DFT results

According to r2SCAN+D3(BJ), a (110)-oriented surface of γ-copper monoiodide (F-43m) (t_film = 10.6 Å) has a calculated minimum vertical band gap of 2.046 eV. As measured, bulk CuI (F-43m) has a band gap of 3.0 eV.